| Formula | Space group | System | Functional | Remark | Result | observed |
|---|---|---|---|---|---|---|
| orthorhombic CuAl3 intermetallic | Cmmm | - | PBEsol | - | electron-phonon coupling constant λ 0.402; electrons' mean free path at 300 K 14.46 nm | - |
| B2 CoAl | Pm-3m | at 10 GPa | PBEsol | - | electron-phonon coupling constant λ 0.059; electrons' mean free path at 300 K 72.30 nm | - |
| cubic V | Im-3m | under biaxial strain of +1% in the (001) plane, other dimensions fixed | PBEsol | doubtful | electron-phonon coupling constant λ 1.595 | unstrained V (bcc, Im-3m): electron–phonon coupling constant = 0.6 |
| fcc Ir | Fm-3m | - | PBEsol | - | electron-phonon coupling constant λ 0.397; electrons' mean free path at 300 K 9.121 nm | electron–phonon coupling constant = 0.33 (by McMillan's formula, from Tc and Debye temperature, assuming mu* = 0.13) |